DFT results

ωB97X-D3(BJ) predicts that gaseous SbMe2(NEt2)⁺ (doublet, cation of: (diethylamido)dimethylantimony) has a Hirshfeld charge q(Sb) of 0.49 e, a sum of Hirshfeld atomic charges within each CH3 ligand of 0.02 e, a net charge on the diethylamido moiety from Hirshfeld population analysis of 0.49 e, a Sb Hirshfeld spin population of 0.08, a Hirshfeld fragment spin population per methyl ligand of 0.03 and a Hirshfeld spin on the diethylamide ligand of 0.86.
ωB97X-D3(BJ) gives gaseous SbCl3(py) (name: trichloro(pyridine)antimony) a Hirshfeld charge q(Sb) of 0.45 e, a min. signed Hirshfeld charge on one Cl atom of -0.24 e, a most positive Hirshfeld charge on a single Cl atom of -0.19 e and a Hirshfeld fragment charge, pyridine of 0.17 e.
ωB97X-D3(BJ) predicts that gaseous SbMe2(OiPr) (name: isopropoxodimethylantimony) has a Hirshfeld charge q(Sb) of 0.37 e, a sum of Hirshfeld atomic charges within each CH3 ligand of -0.09 e and a sum of Hirshfeld atomic charges over the isopropoxido ligand of -0.21 e.